DFT results

With r²SCAN, we obtain for rhombohedral Li₄Y₃BiS₈ in R-3m a me* in the ab plane of 0.58 m₀ and an electron effective mass me* along the c direction of 0.73 m₀.